Calculated properties

tetragonal GeO2 (100) deposited on SnO2 (110)
functional: r2SCAN+rVV10
work of separation (WoS): 1.21 J/m²
shortest nearest-neighbor distance across the interface: 1.81 Å
interfacial dipole energy: 0.602 eV

Fm-3m RbCl(100) on Pmc21 ScAlN2(010) [wurtzite (10-10)]
functional: r2SCAN+rVV10
work of separation (WoS): 0.546 J/m²
shortest nearest-neighbor distance across the interface: 2.83 Å
interfacial dipole energy: -1.26 eV

WC (10-10) deposited on RuAl (100), lattice match 3
functional: r2SCAN+rVV10
work of separation (WoS): 5.71 J/m²
shortest nearest-neighbor distance across the interface: 1.94 Å
ΔΦ (WC relative to RuAl): 1.05 eV

Fm-3m KI(100) on F-43m BeSe(110)
functional: r2SCAN+rVV10
work of separation (WoS): 0.204 J/m²
shortest nearest-neighbor distance across the interface: 2.59 Å
interfacial dipole energy: -0.958 eV

Ima2 Ca2Al2O5(010) on P42/mnm GeO2(100)
functional: r2SCAN+rVV10
work of separation (WoS): 1.89 J/m²
shortest nearest-neighbor distance across the interface: 1.78 Å
interfacial dipole energy: -0.802 eV

ε-GaSe (0001) deposited on MgSe2 (100)
functional: r2SCAN+rVV10
work of separation (WoS): 0.222 J/m²
shortest nearest-neighbor distance across the interface: 3.34 Å
interfacial dipole energy: -0.117 eV

Fm-3m NaCl(100) on Pm-3m CsAu(110), fit 3
functional: r2SCAN+rVV10
work of separation (WoS): 0.260 J/m²
shortest nearest-neighbor distance across the interface: 3.17 Å
interfacial dipole energy: 0.196 eV

W5Si3 (101) deposited on Mo5Si3 (101), lattice match 2
functional: r2SCAN+rVV10
work of separation (WoS): 5.44 J/m²
shortest nearest-neighbor distance across the interface: 2.45 Å
ΔΦ (W5Si3 relative to Mo5Si3): 0.251 eV

Fm-3m Ni(110) on P63mc AlN(11-20), fit 3
functional: r2SCAN+rVV10
remark: this method failed a lab check: work of separation
work of separation (WoS): 2.42 J/m²

ZrS2 (0001) deposited on hexagonal ZnS (0001)A, lattice match 2
functional: r2SCAN+rVV10
work of separation (WoS): 0.307 J/m²
shortest nearest-neighbor distance across the interface: 2.13 Å
interfacial dipole energy: 0.867 eV

W2C (010) deposited on Li3Sb (111)
functional: r2SCAN+rVV10
remark: this method failed a lab check: work of separation
work of separation (WoS): 2.13 J/m²

Pt (001)/ZrO2 (210) (polar orthorhombic hafnia type) interface
functional: r2SCAN+rVV10
remark: this method failed a lab check: a work of adhesion's change between two substrates
interfacial cleavage energy: 1.76 J/m²
work of adhesion W_ad (at most 2γ_metal): 1.76 J/m²
Young contact angle θ_Y: 107 degrees

ScTaO4 (110) deposited on MgSe2 (110)
functional: r2SCAN+rVV10
work of separation (WoS): 0.839 J/m²
shortest nearest-neighbor distance across the interface: 2.02 Å
interfacial dipole energy: -0.438 eV

La4Ti3O12 (0001) deposited on BaNiO3 (10-10)
functional: r2SCAN+rVV10
work of separation (WoS): 1.04 J/m²
shortest nearest-neighbor distance across the interface: 2.65 Å
interfacial dipole energy: 1.13 eV

Pm-3m CsCl(110) on Fddd Ag2SeO4(011)
functional: r2SCAN+rVV10
work of separation (WoS): 0.753 J/m²
shortest nearest-neighbor distance across the interface: 2.57 Å
interfacial dipole energy: -1.39 eV

P63/mmc Li3P(10-10) on P21/c Ba2TiO4(001)
functional: r2SCAN+rVV10
work of separation (WoS): 1.06 J/m²
shortest nearest-neighbor distance across the interface: 1.90 Å
interfacial dipole energy: 0.919 eV